First-principles data

DFT (LDA) run on Li2BrI (P4/mmm) finished: volume per atom = 21.9 Å^3/atom
SevenNet-0 (machine-learned potential) run on CsRb2IrO4 (I-4m2) finished: compression modulus = 26 GPa
PET-OMAD-S (machine-learned potential) run on HfPd4Sn3 (R-3m) finished: volume per atom = 18.0 Å^3/atom
DFT-r2SCAN run on Sn8Ge7Si (P3m1), (11-20) plane strained biaxially by +1.5% finished: volume per atom = 29.3 Å^3/atom
SevenNet-l3i5 (machine-learned potential) run on LiNbCl6 (R-3) finished: enthalpy of formation = -1.39 eV/atom
WC run on MnWN2 (P63/mmc) (remark: doubtful: it includes the strain energy of another functional's geometry) finished: enthalpy of formation = -0.74 eV/atom
LAK run on Lu4Sn3PbO14 (R-3m) finished: computed bandgap = 2.86 eV
SevenNet-0 (machine-learned potential) run on Ba5SSe4 (Immm) finished: compression modulus = 39 GPa
DFT-PBEsol run on TaMoSi2C4 (P3m1), P3m1-type order, 20% pairs of dissimilar atoms finished: computed bandgap = 0.00 eV
DFT-r2SCAN run on CsBH2F2 (P-4m2), Pmm2 order with 0% unlike pairs finished: volume per atom = 17.8 Å^3/atom
DFT-PBEsol run on Pd5Ni4 (Immm), spins ferromagnetic finished: volume per atom = 12.8 Å^3/atom
DFT-r2SCAN run on Nb2Ru3IrCo2 (Pmm2), at 5 gigapascals finished: distance from iridium to the furthest atom in its first coordination sphere = 2.747 angstrom, ΔV/V_0 = -1.679 %
SCAN0 run on Sn2PtS3Se3 (P3m1), -0.8% biaxial strain in the (0001) plane finished: computed bandgap = 1.92 eV
r2SCAN+D3(BJ) run on C6H8N2O2 (P21/c), at 6 gigapascals (remark: without LO-TO splitting) finished: highest Γ-point phonon frequency = 3232 cm^-1
DFT-PBEsol run on RaSr2PdO5 (Immm), -1.6% uniaxial strain along [010] finished: mean density of states in a window of roughly ±0.2 eV centred on E_F = 0.448 states/eV per atom, strain energy E_s = 2.189 meV/atom, uniaxial stress (tension positive) = -2.687 GPa
DFT-r2SCAN run on Mo3Au5 (Pmm2) finished: computed bandgap = 0.00 eV
DFT-r2SCAN run on AgGe2P3 (Cc) finished: enthalpy of formation = -0.01 eV/atom
rev-vdW-DF2 run on Ge8SiC7 (P3m1), at 1 gigapascals finished: mean density of states in a window of roughly ±0.4 eV centred on E_F = 0.248 states/eV per atom
PET-OMAD-S (machine-learned potential) run on PdPtLiZn (I4/mmm) finished: lowest zone-center optical phonon frequency (negative if imaginary) = 87.79 cm^-1
DFT-r2SCAN run on CoPtRh3Al3 (P4mm) finished: compression modulus = 217 GPa
PET-MAD-S 1.6 (machine-learned potential) run on La3RuGa (Fmmm) finished: enthalpy of formation = -0.44 eV/atom
DFT-r2SCAN run on MnCoZrSi2 (I-4m2) finished: computed bandgap = 0.00 eV
HSE06+D3 run on C5H9NO3S (P1) finished: electron effective mass m* = 2.84 m_e
MS0 run on KMoBr6 (R-3m), lattice fixed to that of RbMoBr6 finished: net magnetization = 0.12 Bohr magnetons per atom